Simulation summary

Within r2SCAN+rVV10, zinc blende AlN with In on 8.33% of the cation sites and Y on 8.33% of the cation sites (stress-free, one quasi-random Al40In4Y4N48 cell) is found to have an effective coordination number of N of 3.7 and a mean bond length of N of 1.922 Å.
Within r2SCAN+rVV10, Sr+Ti co-substituted AlN in the zinc blende structure (cation site fractions: Sr 8.33%, Ti 8.33%) (zero stress, one Al₄₀Sr₄Ti₄N₄₈ special quasirandom structure (SQS)) is found to have an effective coordination number of N of 3.7 and a mean bond length of N of 1.907 Å.
Within r2SCAN+rVV10, magnesium- and titanium-codoped wurtzite GaN, with 16.7% and 16.7% of cation sites occupied, respectively ((0001) film, +2% epitaxial strain, one Ga₃₂Mg₈Ti₈N₄₈ SQS supercell) is found to have an effective coordination number of N of 3.9 and a mean bond length of N of 1.973 Å.
(Mg, Ti) co-doped layered hexagonal AlN with 16.7% Mg and 16.7% Ti on the cation sites, layers held flat (in-plane cell vectors of the wurtzite phase's (0001) plane scaled by -1% biaxial strain, one special quasi-random Al₃₂Mg₈Ti₈N₄₈ cell) was studied in r2SCAN+rVV10, where its effective coordination number of N equals 3.6 and its mean bond length of N equals 1.848 Å.
Within r2SCAN+rVV10, (Li, Zr) co-doped layered hexagonal GaN with 12.5% Li and 25% Zr on the cation sites, layers held flat (zero stress, one Ga₃₀Zr₁₂Li₆N₄₈ special quasirandom structure (SQS)) is found to have an effective coordination number of N of 4.0 and a mean bond length of N of 2.027 Å.
Zn+Sn co-substituted GaN in the zinc blende structure (cation site fractions: Zn 8.33%, Sn 8.33%) (zero stress, one Ga₄₀Zn₄Sn₄N₄₈ special quasirandom structure (SQS)) was studied in r2SCAN+rVV10, where its effective coordination number of N equals 4.0 and its mean bond length of N equals 1.961 Å.
Within r2SCAN+rVV10, (Zn, Si) co-doped layered hexagonal AlN with 16.7% Zn and 16.7% Si on the cation sites, layers held flat (in-plane cell vectors of the wurtzite phase's (0001) plane scaled by +1% biaxial strain, one special quasi-random Al₃₂Zn₈Si₈N₄₈ cell) is found to have an effective coordination number of N of 3.4 and a mean bond length of N of 1.822 Å.
Within r2SCAN+rVV10, layered hexagonal (held flat) Al0.75Sc0.25N with Zr on 6.25% of the cation sites and compensating vacancies on 2.08% of the cation sites (clamped to the wurtzite phase's (0001) plane at +2% biaxial strain, one quasi-random Al32Sc12Zr3N48 cell) is found to have an effective coordination number of N of 4.0 and a mean bond length of N of 1.958 Å.
(Be, Si) co-doped layered hexagonal GaN with 25% Be and 25% Si on the cation sites, layers held flat (zero stress, one Ga₂₄Be₁₂Si₁₂N₄₈ special quasirandom structure (SQS)) was studied in r2SCAN+rVV10, where its effective coordination number of N equals 3.2 and its mean bond length of N equals 1.803 Å.
Within r2SCAN+rVV10, (Be, Ge) co-doped layered hexagonal GaN with 12.5% Be and 12.5% Ge on the cation sites, layers held flat (zero stress, one Ga₃₆Be₆Ge₆N₄₈ special quasirandom structure (SQS)) is found to have an effective coordination number of N of 3.3 and a mean bond length of N of 1.881 Å.